DFT results

Ni3C (nickel carbide) (R-3c) by r²SCAN → shear modulus 71 GPa, Young's modulus E 193 GPa
Sr7Pt3 (P63mc) by PBEsol → ρ_calc 5.98 g/cm^3, D(EF) 0.42 per eV per atom
U5Si2P2 (Cmce) by r²SCAN → max. atomic moment 2.46 Bohr magnetons, saturation magnetisation μ_0M_s 0.88 T, absolute value of the spin polarization at EF 36 %, ferromagnetic stabilization energy relative to the lowest competing magnetic order 28 meV per magnetic atom
Cs-Pb-Bi compound Cs3Pb3Bi (R3c) by HSE06 → calculated min. direct gap 1.41 eV